First-principles data

Ba-Sr-Mg-Pd compound BaSrMgPd (space group R3m, rhombohedral), neutral palladium on the strontium site (Pd_{Sr}), 28-atom host supercell
functional: DFT-HSE06
density of states within about 0.4 eV of the Fermi level: 0.588 states/eV per atom

Nb9Te17Se (space group Cm, monoclinic)
functional: HSE12
density of states within about 0.4 eV of the Fermi level: 0.310 states/eV per atom

Zr6TeSe5 (space group P-62m, hexagonal)
functional: DFT (LDA)
density of states within about 0.4 eV of the Fermi level: 0.439 states/eV per atom

Sr-Y-Zn compound SrY3Zn4 (space group P4/mmm, tetragonal), neutral vacancy on the strontium sublattice (V_{Sr}), 32-atom host supercell
functional: DFT (LDA)
density of states within about 0.4 eV of the Fermi level: 0.847 states/eV per atom

titanium niobium carbide TiNbC (space group R3m, rhombohedral)
functional: AM05
density of states within about 0.4 eV of the Fermi level: 0.749 states/eV per atom

Rh-Co-Al compound Rh3CoAl4 (space group P4/mmm, tetragonal), neutral rhodium on the aluminum site (Rh_{Al}) (8-fold site), 32-atom host supercell
functional: DFT-PBEsol
density of states within about 0.4 eV of the Fermi level: 0.440 states/eV per atom
spin polarisation near the Fermi level: 2.74 %
net spin moment of the cell: 0.708 μB
largest spin moment on one atom: 0.217 μB

WPd12 (space group Im-3)
functional: vdW-DF3-opt2
density of states within about 0.4 eV of the Fermi level: 1.152 states/eV per atom

Be-Zr compound Be2Zr (space group Cmmm, orthorhombic)
functional: OFR2
density of states within about 0.4 eV of the Fermi level: 0.688 states/eV per atom

full-Heusler Co2FeAl, substitutional silver impurity at the cobalt site (Ag_{Co}), 1/16 substitution
functional: MGGAC
density of states within about 0.4 eV of the Fermi level: 0.227 states/eV per atom
spin polarisation near the Fermi level: 48.84 %
net spin moment of the cell: 41.98 μB
largest spin moment on one atom: 3.027 μB

Sr-Cu-Sn compound Sr3Cu2Sn7 (space group P2/m, monoclinic), neutral vacancy on the tin sublattice (V_{Sn}) (site 3 of 4), 24-atom host supercell
functional: DFT-HSE06
density of states within about 0.4 eV of the Fermi level: 0.326 states/eV per atom

Ru-Co-Cu-Al compound RuCo2CuAl4 (space group P4/mmm, tetragonal), neutral vacancy on the ruthenium sublattice (V_{Ru}), 32-atom host supercell
functional: DFT-HSE06
density of states within about 0.4 eV of the Fermi level: 0.286 states/eV per atom

HfOsAs (space group P31m), neutral Os vacancy, 27-atom cell
functional: DFT-r2SCAN
density of states within about 0.4 eV of the Fermi level: 0.380 states/eV per atom

Au-In compound Au13In3 (space group P-6m2, hexagonal), substitutional magnesium impurity at the indium site (Mg_{In}) (site 1 of 2), 1/6 substitution
functional: DFT-r2SCAN
remark: doubtful
density of states within about 0.4 eV of the Fermi level: 0.274 states/eV per atom

TiPd2 (space group I4/mmm), As substituting for Pd, 1 in 18
functional: DFT-PBEsol
density of states within about 0.4 eV of the Fermi level: 0.575 states/eV per atom

Au8Ga2Sb (space group P-1)
functional: DFT-HSE06
density of states within about 0.4 eV of the Fermi level: 0.243 states/eV per atom

La4PoTe3 (space group Pm-3m, cubic)
functional: LAK
density of states within about 0.4 eV of the Fermi level: 0.635 states/eV per atom

Pd-Sn-Bi compound Pd6SnBi2 (space group Cm, monoclinic), substitutional antimony impurity at the tin site (Sb_{Sn}), 1/4 substitution
functional: DFT-PBEsol
density of states within about 0.4 eV of the Fermi level: 0.400 states/eV per atom

magnesium lanthanum ruthenium germanide MgLaRu2Ge2 (space group P4mm, tetragonal), substitutional silver impurity at the ruthenium site (Ag_{Ru}), 1/8 substitution
functional: DFT-PBEsol
density of states within about 0.4 eV of the Fermi level: 0.512 states/eV per atom

Ru-Co-Rh-Al compound Ru3CoRh2Al6 (space group Cmmm, orthorhombic)
functional: BLYP
density of states within about 0.4 eV of the Fermi level: 0.552 states/eV per atom
energy of mixing from RuCoAl2 and RuRhAl2 in the P4/mmm structure: 7.008 meV/atom

magnesium lanthanum rhodium silicide MgLaRhSi2 (space group I-4m2, tetragonal), substitutional tin impurity at the silicon site (Sn_{Si}), 1/10 substitution
functional: DFT-PBEsol
density of states within about 0.4 eV of the Fermi level: 0.500 states/eV per atom

uranium scandium sulfide UScS3 (space group Cmcm, orthorhombic), substitutional manganese impurity at the scandium site (Mn_{Sc}), 1/6 substitution
functional: DFT-PBEsol
density of states within about 0.4 eV of the Fermi level: 1.313 states/eV per atom
spin polarisation near the Fermi level: 79.42 %
net spin moment of the cell: 18.61 μB
largest spin moment on one atom: 3.671 μB

Sc-Ni-Au compound ScNi2Au (space group P4/mmm, tetragonal), neutral gold on the nickel site (Au_{Ni}), 32-atom host supercell
functional: HISS
density of states within about 0.4 eV of the Fermi level: 0.282 states/eV per atom

Au5Ag (space group Amm2), neutral B interstitial, 36-atom cell
functional: DFT-r2SCAN
density of states within about 0.4 eV of the Fermi level: 0.269 states/eV per atom

Ti-Rh compound TiRh3 (space group Pm-3m, cubic), substitutional rhenium impurity at the titanium site (Re_{Ti}), 1/8 substitution
functional: vdW-DF-C09
density of states within about 0.4 eV of the Fermi level: 0.776 states/eV per atom